DFT results

initially bare monoclinic ZrO2(-111), after replacing 10.5 O per nm² by 2 F each, 1.33 nm² cell / r²SCAN+rVV10 (remark: a rebuilt layer, which a real surface needn't reach) / mean Bader charge of lifted surface Zr bonded to 7 F from the added atoms, before modification: 2.65 e / mean Bader charge after the modification, lifted surface Zr bonded to 7 F of the added atoms: 2.88 e
initially clean diamond(100)-(2×1) with symmetric dimers after adsorption of 23.7 H atoms per nm², periodic surface cell, 1.01 nm² in area / r²SCAN+rVV10 (remark: a rebuilt layer, which a real surface needn't reach; r2SCAN+rVV10's magnetism here may be an artefact) / ⟨q_Bader⟩ before modification, surface C sites taking up 1 added H: -0.02 e / post-modification mean Bader charge of surface C bound to 1 added H: 0.02 e / mean d(C–C) of intact back bonds, pre-modification, surface C receiving 1 added H: 1.491 Å / dbb(C–C), mean over intact back bonds, after modification, surface C bonded to 1 added H: 1.547 Å
initially bare InP(110), after adsorbing 12.2 F per nm², 1.47 nm² cell / r²SCAN+rVV10 (remark: a rebuilt layer, which a real surface needn't reach) / ⟨q_Bader⟩ before modification, surface In sites taking up 2 added F: 0.90 e / post-modification mean Bader charge of surface In bound to 2 added F: 1.36 e / dbb(In–P), mean over intact back bonds, before modification, surface In bonded to 2 added F: 2.544 Å / ⟨d(In–P)⟩ of the intact back bonds after modification for surface In bonded to 2 of the added F atoms: 2.546 Å
Si0.5Ge0.5(100)-(2×1), with one H on each dimer atom, after replacing 4.9 H per nm² by I, 1.23 nm² cell / r²SCAN+rVV10 (remark: one random arrangement of the alloy) / ⟨q_Bader⟩ before modification, surface Ge sites taking up 1 added I: 0.14 e / post-modification mean Bader charge of surface Ge bound to 1 added I: 0.10 e / mean length of the intact back bonds to Ge, Si before the modification (surface Ge bonded to 1 I of the added atoms): 2.431 Å / mean length of the intact back bonds to Ge, Si after the modification (surface Ge bonded to 1 I of the added atoms): 2.437 Å
a rearranged form of amorphous SiO2 with free OH, after adsorbing 4.1 HF per nm², 1.45 nm² cell / r²SCAN+rVV10 (remark: a rebuilt layer, which a real surface needn't reach; one patch of a glass that a learned potential made) / mean Bader charge of lifted surface Si bonded to 1 F from the added atoms, before modification: 3.35 e / mean Bader charge after the modification, lifted surface Si bonded to 1 F of the added atoms: 3.36 e / mean d(Si–O) of intact back bonds before modification (lifted surface Si bearing 1 added F): 1.639 Å / average length of the intact Si–O back bonds after surface modification (lifted surface Si bonded to 1 added F): 1.612 Å
Ru(0001), with a quarter layer of O in hcp hollows (2×2), after adsorbing 11.9 F per nm², 1.01 nm² cell / r²SCAN+rVV10 (remark: a rebuilt layer, which a real surface needn't reach) / mean Bader charge of lifted surface Ru bonded to 5 F from the added atoms, before modification: -0.01 e / mean Bader charge after the modification, lifted surface Ru bonded to 5 F of the added atoms: 2.41 e
HBr-adsorbed a-InGaZnO₄ (7.7 HBr/nm², initially bare surface), periodic surface cell, 1.16 nm² in area / r²SCAN+rVV10 (remark: a rebuilt layer, which a real surface needn't reach; one patch of a glass that a learned potential made) / ⟨q_Bader⟩ before modification, surface Zn sites taking up 1 added Br: 1.30 e / post-modification mean Bader charge of surface Zn bound to 1 added Br: 1.25 e / dbb(Zn–O), mean over intact back bonds, before modification, surface Zn bonded to 1 added Br: 1.929 Å / ⟨d(Zn–O)⟩ of the intact back bonds after modification for surface Zn bonded to 1 of the added Br atoms: 1.946 Å
initially clean Al(110) after adsorption of 13.3 S atoms per nm², periodic surface cell, 0.90 nm² in area / r²SCAN+rVV10 (remark: a rebuilt layer, which a real surface needn't reach) / mean Bader charge of lifted surface Al bonded to 4 S from the added atoms, before modification: -0.07 e / mean Bader charge after the modification, lifted surface Al bonded to 4 S of the added atoms: 2.35 e / pre-modification mean bond distance of intact back bonds to Al for lifted surface Al coordinated by 4 added S: 2.820 Å / avg. d(Al–Al) of intact backbonds after modification (lifted surface Al bound to 4 added S): 2.999 Å
initially bare Si(100), with buckled dimers (p(2×2)), after adsorbing 10.2 Br per nm², 1.18 nm² cell / r²SCAN+rVV10 (remark: a rebuilt layer, which a real surface needn't reach) / ⟨q_Bader⟩ before modification, surface Si sites taking up 1 added Br: -0.05 e / post-modification mean Bader charge of surface Si bound to 1 added Br: 0.58 e / mean d(Si–Si) of intact back bonds, pre-modification, surface Si receiving 1 added Br: 2.358 Å / dbb(Si–Si), mean over intact back bonds, after modification, surface Si bonded to 1 added Br: 2.370 Å
initially clean MgO(100) with 8.5 adsorbed HF molecules per nm², periodic surface cell, 1.41 nm² in area / r²SCAN+rVV10 (remark: a rebuilt layer, which a real surface needn't reach) / ⟨q_Bader⟩ before modification, surface O sites taking up 1 added H: -1.74 e / post-modification mean Bader charge of surface O bound to 1 added H: -1.48 e / dbb(O–Mg), mean over intact back bonds, before modification, surface O bonded to 1 added H: 2.102 Å / ⟨d(O–Mg)⟩ of the intact back bonds after modification for surface O bonded to 1 of the added H atoms: 2.090 Å
Cl-substituted monolayer MoS₂ with 8.6 S atoms per nm² replaced, periodic surface cell, 1.40 nm² in area / r²SCAN+rVV10 (remark: a rebuilt layer, which a real surface needn't reach) / ⟨q_Bader⟩ before modification, surface Mo sites taking up 2 added Cl: 1.33 e / post-modification mean Bader charge of surface Mo bound to 2 added Cl: 1.29 e / dbb(Mo–S), mean over intact back bonds, before modification, surface Mo bonded to 2 added Cl: 2.403 Å / ⟨d(Mo–S)⟩ of the intact back bonds after modification for surface Mo bonded to 2 of the added Cl atoms: 2.417 Å
initially bare Cu(111), after adsorbing 9.1 Br per nm², 0.66 nm² cell / r²SCAN+rVV10 (remark: a rebuilt layer, which a real surface needn't reach) / ⟨q_Bader⟩ before modification, surface Cu sites taking up 1 added Br: -0.03 e / post-modification mean Bader charge of surface Cu bound to 1 added Br: 0.15 e / mean d(Cu–Cu) of intact back bonds, pre-modification, surface Cu receiving 1 added Br: 2.513 Å / dbb(Cu–Cu), mean over intact back bonds, after modification, surface Cu bonded to 1 added Br: 2.513 Å
formerly bare TiN(100) after exchanging 5.6 N per nm² for O at 2 O per N, periodic surface cell, 0.71 nm² in area / r²SCAN+rVV10 (remark: a rebuilt layer, which a real surface needn't reach) / mean Bader charge of lifted surface Ti bonded to 4 O from the added atoms, before modification: 1.84 e / mean Bader charge after the modification, lifted surface Ti bonded to 4 O of the added atoms: 2.21 e
hydroxylated bixbyite In₂O₃(111) (3.4 bridging OH/nm²) after adsorption of 2.3 HF/nm², periodic surface cell, 1.78 nm² in area / r²SCAN+rVV10 (remark: a rebuilt layer, which a real surface needn't reach) / ⟨q_Bader⟩ before modification, surface In sites taking up 1 added F: 1.93 e / post-modification mean Bader charge of surface In bound to 1 added F: 1.99 e / dbb(In–O), mean over intact back bonds, before modification, surface In bonded to 1 added F: 2.178 Å / ⟨d(In–O)⟩ of the intact back bonds after modification for surface In bonded to 1 of the added F atoms: 2.208 Å
otherwise bare anatase TiO₂(101) slab carrying 3.4 adsorbed HCl per nm², periodic surface cell, 1.16 nm² in area / r²SCAN+rVV10 / ⟨q_Bader⟩ before modification, surface Ti sites taking up 1 added Cl: 2.30 e / post-modification mean Bader charge of surface Ti bound to 1 added Cl: 2.34 e / dbb(Ti–O), mean over intact back bonds, before modification, surface Ti bonded to 1 added Cl: 1.912 Å / ⟨d(Ti–O)⟩ of the intact back bonds after modification for surface Ti bonded to 1 of the added Cl atoms: 1.967 Å
initially bare RuAl(110), after adsorbing 8.0 N per nm², 1.00 nm² cell / r²SCAN+rVV10 (remark: r2SCAN+rVV10's magnetism here may be an artefact; this coverage is unstable against its neighbours, or a lower structure was missed) / ⟨q_Bader⟩ before modification, surface Ru sites taking up 2 added N: -1.83 e / post-modification mean Bader charge of surface Ru bound to 2 added N: -0.50 e / dbb(Ru–Al), mean over intact back bonds, before modification, surface Ru bonded to 2 added N: 2.577 Å / ⟨d(Ru–Al)⟩ of the intact back bonds after modification for surface Ru bonded to 2 of the added N atoms: 2.666 Å
initially bare AlN(10-10), after adsorbing 2.2 F per nm², 0.93 nm² cell / r²SCAN+rVV10 / ⟨q_Bader⟩ before modification, surface Al sites taking up 1 added F: 2.43 e / post-modification mean Bader charge of surface Al bound to 1 added F: 2.54 e / dbb(Al–N), mean over intact back bonds, before modification, surface Al bonded to 1 added F: 1.810 Å / ⟨d(Al–N)⟩ of the intact back bonds after modification for surface Al bonded to 1 of the added F atoms: 1.879 Å
initially clean GaN(10-10) with 1.0 adsorbed HCl molecules per nm², periodic surface cell, 0.99 nm² in area / r²SCAN+rVV10 / ⟨q_Bader⟩ before modification, surface N sites taking up 1 added H: -1.59 e / post-modification mean Bader charge of surface N bound to 1 added H: -1.49 e / dbb(N–Ga), mean over intact back bonds, before modification, surface N bonded to 1 added H: 1.858 Å / ⟨d(N–Ga)⟩ of the intact back bonds after modification for surface N bonded to 1 of the added H atoms: 1.940 Å
initially bare W(110), after adsorbing 4.7 H per nm², 0.85 nm² cell / r²SCAN+rVV10 / ⟨q_Bader⟩ before modification, surface W sites taking up 1 added H: -0.07 e / post-modification mean Bader charge of surface W bound to 1 added H: 0.09 e / mean d(W–W) of intact back bonds, pre-modification, surface W receiving 1 added H: 2.717 Å / dbb(W–W), mean over intact back bonds, after modification, surface W bonded to 1 added H: 2.722 Å
initially bare CoSi2(111), ending in a Si-Co-Si trilayer, after adsorbing 3.6 H per nm², periodic surface cell, 1.10 nm² in area / r²SCAN+rVV10 / ⟨q_Bader⟩ before modification, surface Co sites taking up 1 added H: -1.02 e / post-modification mean Bader charge of surface Co bound to 1 added H: -0.84 e / dbb(Co–Si), mean over intact back bonds, before modification, surface Co bonded to 1 added H: 2.287 Å / ⟨d(Co–Si)⟩ of the intact back bonds after modification for surface Co bonded to 1 of the added H atoms: 2.315 Å
Mo(110) with 10.7 × 10¹⁴ F atoms/cm² adsorbed onto its 0.5 ML (2×1) phase of threefold-hollow O, periodic surface cell, 1.12 nm² in area / r²SCAN+rVV10 (remark: a rebuilt layer, which a real surface needn't reach) / ⟨q_Bader⟩ before modification, surface Mo sites taking up 1 added F: 0.55 e / post-modification mean Bader charge of surface Mo bound to 1 added F: 0.87 e / mean length of the intact back bonds to Mo, O before the modification (surface Mo bonded to 1 F of the added atoms): 2.563 Å / mean length of the intact back bonds to Mo, O after the modification (surface Mo bonded to 1 F of the added atoms): 2.565 Å
initially bare wurtzite ZnO(10-10) after replacing 6.0 O per nm² by 2 F apiece, periodic surface cell, 1.34 nm² in area / r²SCAN+rVV10 / ⟨q_Bader⟩ before modification, surface Zn sites taking up 1 added F: 1.27 e / post-modification mean Bader charge of surface Zn bound to 1 added F: 1.34 e / dbb(Zn–O), mean over intact back bonds, before modification, surface Zn bonded to 1 added F: 1.932 Å / ⟨d(Zn–O)⟩ of the intact back bonds after modification for surface Zn bonded to 1 of the added F atoms: 1.959 Å
HF-adsorbed a-Al₂O₃ (0.9 HF/nm², initially bare surface), periodic surface cell, 1.11 nm² in area / r²SCAN+rVV10 (remark: a rebuilt layer, which a real surface needn't reach; one patch of a glass that a learned potential made) / ⟨q_Bader⟩ before modification, surface O sites taking up 1 added H: -1.68 e / post-modification mean Bader charge of surface O bound to 1 added H: -1.48 e / dbb(O–Al), mean over intact back bonds, before modification, surface O bonded to 1 added H: 1.719 Å / ⟨d(O–Al)⟩ of the intact back bonds after modification for surface O bonded to 1 of the added H atoms: 1.857 Å
hydroxylated rutile SnO2(110), with 4.7 terminal OH and 4.7 bridging OH per nm², after replacing 9.3 OH per nm² by Cl, periodic surface cell, 1.29 nm² in area / r²SCAN+rVV10 (remark: sensitive to the slab's thickness) / ⟨q_Bader⟩ before modification, surface Sn sites taking up 1 added Cl: 2.60 e / post-modification mean Bader charge of surface Sn bound to 1 added Cl: 2.52 e / dbb(Sn–O), mean over intact back bonds, before modification, surface Sn bonded to 1 added Cl: 2.078 Å / ⟨d(Sn–O)⟩ of the intact back bonds after modification for surface Sn bonded to 1 of the added Cl atoms: 2.086 Å